{"compound": "hydroxylated (101) face of α-cristobalite SiO2 with 4.9 OH nm⁻² present as single silanols", "system": "band of the twist of CH2 bonded to two C (mixed with the bend of CH bonded to two C and Ir; the lower in wavenumber of 2 such; one mode per cell) at the reacting site after the step O-H* + Ir(MeCp)(chd) → O-Ir(chd)* + MeCpH (chd = 1,3-cyclohexadiene), cell area 1.6 nm²", "method": "DFT-PBEsol", "remark": "such values missed their lab check in r2SCAN+rVV10; the product may have lower forms", "harmonic wavenumber [cm-1]": 1154}
{"compound": "hydroxylated monoclinic HfO2(-111), with 2.3 terminal OH and 2.3 bridging OH per nm²", "system": "band of the Hf-N stretch of NH bonded to C and Hf (mixed with the skeletal bend at CH bonded to two C; bend of NH bonded to C and Hf; the higher in wavenumber of 2 such; one mode per cell) at the reacting site after the step OH* + aniline → NHPh* + H2O, 1.3 nm² cell", "method": "r2SCAN+rVV10", "remark": "not checked against measurements; the product may have lower forms", "absolute IR intensity A per cell (E-field perpendicular to the surface) [km/mol]": 0.0}